DFT results

We ran r2SCAN+rVV10 on the (0001) surface of ZrSeS (P-31m) and found that its surface energy is 0.1 J/m2.

When triclinic Li7AlNb2O10(1-13) surface (P1) is calculated with DFT-r2SCAN, the surface energy is 0.9 J/m2.

We ran DFT-r2SCAN on orthorhombic Zr3GaN(001) surface (Cmcm) and found that its surface energy is 2.1 J/m2.

When monoclinic Pb2P2S6(10-1) surface (P21/c) is calculated with DFT-r2SCAN, the surface energy is 0.2 J/m2.

We ran DFT-r2SCAN on orthorhombic CuMg14AlO16(010) surface (Pmmm) and found that its surface energy is 1.0 J/m2.

We ran r2SCAN+rVV10 on cubic Os2TiSn(311) surface (Fm-3m) and found that its surface energy is 2.9 J/m2.

We ran DFT-r2SCAN on cubic NaBaSnSbO6(210) surface (F-43m) (remark: may be polar) and found that its surface energy is 1.5 J/m2.

We ran r2SCAN+rVV10 on rhombohedral KBa4Sr3Bi3Te3(4-3-11) surface (R3) and found that its surface energy is 0.6 J/m2.

When the (213) surface of TiSn6O8 (I-4) is calculated with r2SCAN+rVV10, the surface energy is 0.6 J/m2.

We ran r2SCAN+rVV10 on the (401) surface of NbMoTe3I (C2/m) and found that its surface energy is 0.2 J/m2.

When orthorhombic Mo3NiB3(131) surface (Cmcm) (NM calculation) is calculated with DFT-r2SCAN, the surface energy is 3.2 J/m2.

When tetragonal PbCu2O4(211) surface (I41/a) is calculated with r2SCAN+U, the surface energy is 1.1 J/m2.

When monoclinic Y2Ti(AsF6)4F6(001) surface (C2/m) is calculated with DFT-r2SCAN, the surface energy is 0.1 J/m2.

We ran DFT-r2SCAN on orthorhombic HfZr2N(041) surface (Cmc21) and found that its surface energy is 2.1 J/m2.

When rhombohedral TlBa2NbO6(11-26) surface (R-3) is calculated with DFT-r2SCAN, the surface energy is 1.0 J/m2.

When the (01-13) surface of Ba4Cu3Te3 (P-3m1) is calculated with DFT-r2SCAN, the surface energy is 0.4 J/m2.

We ran DFT-r2SCAN on monoclinic Cu5InSi2Se8(13-1) surface (C2) (remark: may be polar) and found that its surface energy is 0.4 J/m2.

When hexagonal Rh3SbTe2(10-13) surface (P63/mmc) is calculated with r2SCAN+rVV10, the surface energy is 0.9 J/m2.

We ran DFT-r2SCAN on monoclinic RbCu2TaS4(110) surface (C2/m) and found that its surface energy is 0.3 J/m2.

When tetragonal Pd2CuAg(103) surface (P4/mmm) is calculated with r2SCAN+rVV10, the surface energy is 1.8 J/m2.

When trigonal Sc3Hf2B4N3(10-14) surface (P3m1) is calculated with DFT-r2SCAN, the surface energy is 2.1 J/m2.

We ran r2SCAN+rVV10 on tetragonal CsSn2Br5(110) surface (I4/mcm) and found that its surface energy is 0.2 J/m2.

When orthorhombic Ta10Ni2Rh3(110) surface (Pnnm) (NM calculation) is calculated with DFT-r2SCAN, the surface energy is 2.8 J/m2.

We ran DFT-r2SCAN on the (001) surface of LuHfTaN4 (P21) and found that its surface energy is 1.7 J/m2.